Calculated properties

When orthorhombic CaBi2O7B2 (space group Pnma, #62) is calculated with r2SCAN+rVV10, the bismuth 6s occupation number per atom is 1.7, the occupied Bi 6s band center relative to the valence band maximum is -7.98 eV, the bismuth 6p occupation number per atom is 1.4, the occupied Bi 6p band center relative to the valence band maximum is -3.29 eV, the boron 2p occupation number per atom is 1.0 and the occupied B 2p band center relative to the valence band maximum is -4.39 eV.
When hexagonal AgCu3Pd3 (space group P6_3/m, #176) is calculated with r2SCAN, the palladium 4d occupation number per atom is 9.4, the Pd 4d-band center vs. EF (occupied states) is -2.52 eV, the copper 3d occupation number per atom is 9.8, the Cu 3d-band center vs. EF (occupied states) is -2.23 eV, the silver 4d occupation number per atom is 9.8 and the Ag 4d-band center vs. EF (occupied states) is -4.82 eV.
When hexagonal Bi3Sn3Zr10 (space group P-62m, #189) is calculated with r2SCAN, the zirconium 4d occupation number per atom is 3.2, the Zr 4d-band center vs. EF (occupied states) is -1.90 eV, the tin 5s occupation number per atom is 1.3, the Sn 5s-band center vs. EF (occupied states) is -8.23 eV, the tin 5p occupation number per atom is 3.0 and the Sn 5p-band center vs. EF (occupied states) is -2.93 eV.
When tetragonal InAg2La3 (space group P4/mmm, #123) is calculated with r2SCAN, the lanthanum 5d occupation number per atom is 2.2, the La 5d-band center vs. EF (occupied states) is -1.76 eV, the lanthanum 4f occupation number per atom is 0.1, the La 4f-band center vs. EF (occupied states) is -1.32 eV, the silver 4d occupation number per atom is 9.7 and the Ag 4d-band center vs. EF (occupied states) is -5.10 eV.
When monoclinic Pd8AsP2 (space group C2/m, #12) is calculated with r2SCAN, the phosphorus 3p occupation number per atom is 3.4 and the P 3p-band center vs. EF (occupied states) is -5.49 eV.
We ran r2SCAN on rhombohedral AlZn2CuY4 (space group R-3m, #166) and found that its aluminum 3p occupation number per atom is 2.6 and its Al 3p-band center vs. EF (occupied states) is -1.89 eV.
When monoclinic C18H13BrO2S (space group P2_1, #4) is calculated with r2SCAN+rVV10, the sulfur 3p occupation number per atom is 3.7, the occupied S 3p band center relative to the valence band maximum is -3.50 eV, the bromine 4p occupation number per atom is 5.0 and the occupied Br 4p band center relative to the valence band maximum is -2.91 eV.
When orthorhombic CrCmO3 (space group Pnma, #62) is calculated with r2SCAN+U, the chromium 3d occupation number per atom is 4.1, the occupied Cr 3d band center relative to the valence band maximum is -2.37 eV, the Cm 6d PDOS per atom integrated over occupied states is 1.2, the mean energy of filled Cm 6d states referenced to the top of the valence band is -3.79 eV, the Cm 5f PDOS per atom integrated over occupied states is 7.1 and the mean energy of filled Cm 5f states referenced to the top of the valence band is -1.26 eV.
When FrHCl2 (space group Immm) is calculated with r2SCAN+rVV10, the hydrogen 1s occupation number per atom is 0.5, the occupied H 1s band center relative to the valence band maximum is -4.39 eV, the chlorine 3p occupation number per atom is 5.6 and the occupied Cl 3p band center relative to the valence band maximum is -0.68 eV.
We ran r2SCAN on Y2PdIn (space group P4/mmm) and found that its indium 5p occupation number per atom is 2.4 and its In 5p-band center vs. EF (occupied states) is -2.09 eV.
We ran r2SCAN on orthorhombic Au2Cu2Pd (space group Cmc2_1, #36) and found that its palladium 4d occupation number per atom is 9.5, its Pd 4d-band center vs. EF (occupied states) is -2.39 eV, its copper 3d occupation number per atom is 9.8, its Cu 3d-band center vs. EF (occupied states) is -2.29 eV, its gold 5d occupation number per atom is 9.7 and its Au 5d-band center vs. EF (occupied states) is -4.54 eV.
When tetragonal AuRhZr2 (space group P4/mmm, #123) is calculated with r2SCAN, the zirconium 4d occupation number per atom is 3.0, the Zr 4d-band center vs. EF (occupied states) is -2.47 eV, the rhodium 4d occupation number per atom is 8.3, the Rh 4d-band center vs. EF (occupied states) is -3.22 eV, the gold 5d occupation number per atom is 9.5 and the Au 5d-band center vs. EF (occupied states) is -5.24 eV.
We ran r2SCAN on rhombohedral MoSr3O6 (space group R-3, #148) and found that its molybdenum 4d occupation number per atom is 3.3, its occupied Mo 4d band center relative to the valence band maximum is -3.68 eV, its oxygen 2p occupation number per atom is 5.1 and its occupied O 2p band center relative to the valence band maximum is -1.56 eV.
We ran r2SCAN on tetragonal K2Cs2TeO5 (space group P4_2/mnm, #136) and found that its cesium 5p occupation number per atom is 5.9, its occupied Cs 5p band center relative to the valence band maximum is -7.59 eV, its potassium 3p occupation number per atom is 6.0, its occupied K 3p band center relative to the valence band maximum is -12.41 eV, its tellurium 5s occupation number per atom is 0.7 and its occupied Te 5s band center relative to the valence band maximum is -8.65 eV.
We ran r2SCAN on alpha-Sr2CuB2O6 and found that its copper 3d occupation number per atom is 9.2, its occupied Cu 3d band center relative to the valence band maximum is -2.47 eV, its boron 2p occupation number per atom is 1.0, its occupied B 2p band center relative to the valence band maximum is -5.12 eV, its oxygen 2p occupation number per atom is 5.1 and its occupied O 2p band center relative to the valence band maximum is -3.48 eV.
When triclinic Na2HP3O9 (space group P-1, #2) is calculated with r2SCAN, the hydrogen 1s occupation number per atom is 0.4, the occupied H 1s band center relative to the valence band maximum is -7.97 eV, the phosphorus 3p occupation number per atom is 1.2, the occupied P 3p band center relative to the valence band maximum is -5.51 eV, the oxygen 2p occupation number per atom is 5.0 and the occupied O 2p band center relative to the valence band maximum is -2.79 eV.
When veszelyite (Cu2Zn(PO4)(OH)3·2H2O) is calculated with r2SCAN+U, the copper 3d occupation number per atom is 9.2, the occupied Cu 3d band center relative to the valence band maximum is -3.00 eV, the zinc 3d occupation number per atom is 9.9, the occupied Zn 3d band center relative to the valence band maximum is -4.23 eV, the hydrogen 1s occupation number per atom is 0.3 and the occupied H 1s band center relative to the valence band maximum is -6.69 eV.
When tetragonal FeMnLaP2 (space group I-4m2, #119) is calculated with r2SCAN, the lanthanum 5d occupation number per atom is 2.2, the lanthanum 4f occupation number per atom is 0.2, the La 4f-band center vs. EF (occupied states) is -2.01 eV, the manganese 3d occupation number per atom is 5.8, the Mn 3d-band center vs. EF (occupied states) is -2.69 eV and the iron 3d occupation number per atom is 6.8.
When monoclinic Nb4Ti2C3Sb3 (space group C2/c, #15) is calculated with r2SCAN, the antimony 5s occupation number per atom is 1.6, the Sb 5s-band center vs. EF (occupied states) is -10.16 eV, the antimony 5p occupation number per atom is 3.5 and the Sb 5p-band center vs. EF (occupied states) is -3.79 eV.
When monoclinic Ga2AuAg2 (space group C2/c, #15) is calculated with r2SCAN, the gallium 4p occupation number per atom is 2.3 and the Ga 4p-band center vs. EF (occupied states) is -3.82 eV.
We ran r2SCAN+rVV10 on C24H22N2O22V2 (space group P-1) and found that its carbon 2p occupation number per atom is 2.2, its occupied C 2p band center relative to the valence band maximum is -6.30 eV, its oxygen 2p occupation number per atom is 4.7 and its occupied O 2p band center relative to the valence band maximum is -5.12 eV.
When orthorhombic ZrCrLiS4 (space group Imma, #74) is calculated with r2SCAN, the chromium 3d occupation number per atom is 4.7, the occupied Cr 3d band center relative to the valence band maximum is -1.79 eV, the zirconium 4d occupation number per atom is 2.5, the sulfur 3p occupation number per atom is 4.8 and the occupied S 3p band center relative to the valence band maximum is -2.33 eV.
We ran r2SCAN on NbVMo14 (space group Cmmm) and found that its niobium 4d occupation number per atom is 4.2, its Nb 4d-band center vs. EF (occupied states) is -2.62 eV, its vanadium 3d occupation number per atom is 3.8, its V 3d-band center vs. EF (occupied states) is -1.85 eV, its molybdenum 4d occupation number per atom is 5.2 and its Mo 4d-band center vs. EF (occupied states) is -2.82 eV.
We ran r2SCAN on monoclinic Ga5Cu2Sc4 (space group P2/m, #10) and found that its scandium 3d occupation number per atom is 1.9, its Sc 3d-band center vs. EF (occupied states) is -1.94 eV, its copper 3d occupation number per atom is 9.7, its Cu 3d-band center vs. EF (occupied states) is -3.61 eV, its gallium 4s occupation number per atom is 1.2 and its Ga 4s-band center vs. EF (occupied states) is -6.42 eV.
We ran r2SCAN+rVV10 on orthorhombic InBa2AsTe5 (space group Cmc2_1, #36) and found that its arsenic 4s occupation number per atom is 1.9, its occupied As 4s band center relative to the valence band maximum is -10.27 eV, its arsenic 4p occupation number per atom is 2.9, its occupied As 4p band center relative to the valence band maximum is -3.50 eV, its tellurium 5s occupation number per atom is 1.8 and its occupied Te 5s band center relative to the valence band maximum is -10.23 eV.
We ran r2SCAN on tetragonal AuPd2Sc (space group P4/mmm, #123) and found that its scandium 3d occupation number per atom is 1.7, its Sc 3d-band center vs. EF (occupied states) is -3.65 eV, its palladium 4d occupation number per atom is 9.3, its Pd 4d-band center vs. EF (occupied states) is -3.72 eV, its gold 5d occupation number per atom is 9.6 and its Au 5d-band center vs. EF (occupied states) is -5.62 eV.
When hexagonal La10Si8N3 (space group P-62m, #189) is calculated with r2SCAN, the nitrogen 2p occupation number per atom is 3.8 and the N 2p-band center vs. EF (occupied states) is -2.97 eV.
When monoclinic Ga5CuPd6 (space group P2/m, #10) is calculated with r2SCAN, the gallium 4p occupation number per atom is 2.2 and the Ga 4p-band center vs. EF (occupied states) is -4.26 eV.
When monoclinic ordered AuIn0.5Ga0.5 (space group C2/m, #12) is calculated with r2SCAN, the gold 5d occupation number per atom is 9.6, the Au 5d-band center vs. EF (occupied states) is -4.84 eV, the indium 5s occupation number per atom is 1.4, the In 5s-band center vs. EF (occupied states) is -5.09 eV, the indium 5p occupation number per atom is 1.8 and the In 5p-band center vs. EF (occupied states) is -3.74 eV.
We ran r2SCAN+rVV10 on C7H5FO2 (space group P21/c) and found that its carbon 2p occupation number per atom is 2.6, its occupied C 2p band center relative to the valence band maximum is -4.63 eV, its hydrogen 1s occupation number per atom is 0.6, its occupied H 1s band center relative to the valence band maximum is -5.86 eV, its oxygen 2p occupation number per atom is 4.7 and its occupied O 2p band center relative to the valence band maximum is -3.96 eV.
We ran r2SCAN on hexagonal Mn2Ti3Ge3 (space group P6_3/mcm, #193) and found that its titanium 3d occupation number per atom is 3.0, its Ti 3d-band center vs. EF (occupied states) is -1.82 eV, its manganese 3d occupation number per atom is 5.7, its Mn 3d-band center vs. EF (occupied states) is -2.86 eV, its germanium 4s occupation number per atom is 1.4 and its Ge 4s-band center vs. EF (occupied states) is -9.53 eV.
When tetragonal CoLa6Cl11 (space group P4_2/n, #86) is calculated with r2SCAN+rVV10, the lanthanum 5d occupation number per atom is 1.7, the occupied La 5d band center relative to the valence band maximum is -3.17 eV, the lanthanum 4f occupation number per atom is 0.2, the occupied La 4f band center relative to the valence band maximum is -2.63 eV, the cobalt 3d occupation number per atom is 7.8 and the occupied Co 3d band center relative to the valence band maximum is -1.48 eV.